Computed values

Q: What does r2SCAN meta-GGA give for intermetallic ScHf₂Ir₉ [P4/mmm, No. 123]?
A: The 3d orbital population per Sc atom (occupied states) is 2.0, the EF-referenced center of mass of the occupied Sc 3d partial DOS is -2.63 eV, the 5d orbital population per Hf atom (occupied states) is 3.1, the EF-referenced center of mass of the occupied Hf 5d partial DOS is -3.34 eV, the 5d orbital population per Ir atom (occupied states) is 7.9 and the EF-referenced center of mass of the occupied Ir 5d partial DOS is -2.99 eV.

Task: estimate the r2SCAN meta-GGA result for MnFeSi (manganese iron silicide) [P3m1, No. 156].
Answer: density of states at the Fermi level 0.32 per eV per atom

Q: What does r2SCAN meta-GGA give for MgZr₃NiIr₂Al₂ [Amm2, No. 38]?
A: The Vzz(Mg) is 0.51 ×10²¹ V/m², the (Vxx − Vyy)/Vzz at the Mg site is 0.74, the Mg quadrupolar coupling constant CQ (absolute value) is 2.44 MHz, the highest-frequency Mg NQR line is 0.673 MHz, the Vzz(Ni) is 2.50 ×10²¹ V/m² and the (Vxx − Vyy)/Vzz at the Ni site is 0.50.

Q: What does r2SCAN meta-GGA give for intermetallic W₄Al₁₁ [P1̄, No. 2]?
A: The average net Bader charge per W atom is -3.72 e and the average net Bader charge per Al atom is 1.35 e.